Calculated properties

Within TPSS, SnAu2Sb (P-6m2) (remark: doubtful) is found to have a mean carrier speed at the Fermi energy of 8.252 10⁵ m/s.

In2BiSe (R-3m) was studied in r2SCAN, where its mean carrier speed at the Fermi energy equals 9.463 10⁵ m/s.

WNiCoCu (F-43m) (on the lattice of WRhCoCu) was studied in r2SCAN, where its mean carrier speed at the Fermi energy equals 3.056 10⁵ m/s and its spin polarisation in the vicinity of the Fermi level equals 24.12 %.

platinum monobismuthide (P63/mmc) (in the unit cell of PtSb) was studied in r2SCAN (remark: doubtful), where its mean carrier speed at the Fermi energy equals 9.007 10⁵ m/s.

NiOsSc2 (P4/mmm) was studied in LDA, where its mean carrier speed at the Fermi energy equals 4.676 10⁵ m/s.

Ag2NiAu (P4/mmm) was studied in TPSS, where its mean carrier speed at the Fermi energy equals 4.513 10⁵ m/s.

Within r2SCAN, Pt3Mo (Pm-3m) (under biaxial strain of +1.5% in the (001) plane) (remark: doubtful) is found to have a mean carrier speed at the Fermi energy of 3.699 10⁵ m/s.

InAgSeTe (R3m) (under biaxial strain of -2.4% in the (0001) plane) was studied in HSE06 (remark: doubtful), where its mean carrier speed at the Fermi energy equals 3.997 10⁵ m/s.